Calculated properties

melt-quenched amorphous Al0.83Lu0.12Si0.05O1.525 was studied in r²SCAN+rVV10 (remark: a learned potential made the glass; this method failed its lab check; its conductivities tend to be low), where its Allen–Feldman (AF) thermal conductivity at T = 300 K equals 1.17 W/(m K) and its heat diffusivity at 300 K equals 0.492 mm²/s.
Within r²SCAN+rVV10, amorphous Ti51Nb39Si10 oxide (remark: a learned potential made the glass; this method failed its lab check; its conductivities tend to be low) is found to have an Allen–Feldman (AF) thermal conductivity at T = 300 K of 0.939 W/(m K) and a heat diffusivity at 300 K of 0.411 mm²/s.
amorphous Si57Zr22Mg21 oxynitride with 5% N was studied in r²SCAN+rVV10 (remark: a learned potential made the glass; this method failed its lab check; its conductivities tend to be low), where its Allen–Feldman (AF) thermal conductivity at T = 300 K equals 0.883 W/(m K) and its heat diffusivity at 300 K equals 0.415 mm²/s.
melt-quenched amorphous As33S14Se53 was studied in r²SCAN+rVV10 (remark: a learned potential made the glass; this method failed its lab check; its conductivities tend to be low), where its Allen–Feldman (AF) thermal conductivity at T = 300 K equals 0.150 W/(m K) and its heat diffusivity at 300 K equals 0.110 mm²/s.
Within r²SCAN+rVV10, amorphous Ge41Si25Se29S5 (remark: a learned potential made the glass; this method failed its lab check; its conductivities tend to be low) is found to have an Allen–Feldman (AF) thermal conductivity at T = 300 K of 0.244 W/(m K) and a heat diffusivity at 300 K of 0.161 mm²/s.
melt-quenched amorphous La0.54Hf0.46OxNy (N/(N+O) = 0.15) was studied in r²SCAN+rVV10 (remark: a learned potential made the glass; this method failed its lab check; its conductivities tend to be low), where its Allen–Feldman (AF) thermal conductivity at T = 300 K equals 0.749 W/(m K) and its heat diffusivity at 300 K equals 0.337 mm²/s.
amorphous Ge10Se80Te10 was studied in r²SCAN+rVV10 (remark: a learned potential made the glass; this method failed its lab check; its conductivities tend to be low), where its Allen–Feldman (AF) thermal conductivity at T = 300 K equals 0.128 W/(m K) and its heat diffusivity at 300 K equals 0.103 mm²/s.
melt-quenched amorphous Zr0.79Ba0.21O1.79 was studied in r²SCAN+rVV10 (remark: a learned potential made the glass; this method failed its lab check; its conductivities tend to be low), where its Allen–Feldman (AF) thermal conductivity at T = 300 K equals 0.779 W/(m K) and its heat diffusivity at 300 K equals 0.345 mm²/s.
Within r²SCAN+rVV10, melt-quenched amorphous Ta0.95Si0.05O2.475 (remark: a learned potential made the glass; this method failed its lab check; its conductivities tend to be low) is found to have an Allen–Feldman (AF) thermal conductivity at T = 300 K of 0.635 W/(m K) and a heat diffusivity at 300 K of 0.296 mm²/s.
Within r²SCAN+rVV10, melt-quenched amorphous Ge8P7S31Se54 (remark: a learned potential made the glass; this method failed its lab check; its conductivities tend to be low) is found to have an Allen–Feldman (AF) thermal conductivity at T = 300 K of 0.126 W/(m K) and a heat diffusivity at 300 K of 0.0987 mm²/s.
Within r²SCAN+rVV10, melt-quenched amorphous Ta0.5Hf0.28Al0.22O2.14 (remark: a learned potential made the glass; this method failed its lab check; its conductivities tend to be low) is found to have an Allen–Feldman (AF) thermal conductivity at T = 300 K of 0.754 W/(m K) and a heat diffusivity at 300 K of 0.321 mm²/s.
amorphous Si30Ge19S37Te14 was studied in r²SCAN+rVV10 (remark: a learned potential made the glass; this method failed its lab check; its conductivities tend to be low), where its Allen–Feldman (AF) thermal conductivity at T = 300 K equals 0.200 W/(m K) and its heat diffusivity at 300 K equals 0.150 mm²/s.